DFT results

formula; symmetry; theory; orbital moments (spins along c, Fe) [μB]; orbital moments (spins along a, Fe) [μB]
orthorhombic Fe2GaSc2; Immm; r²SCAN + SOC; 0.049; 0.048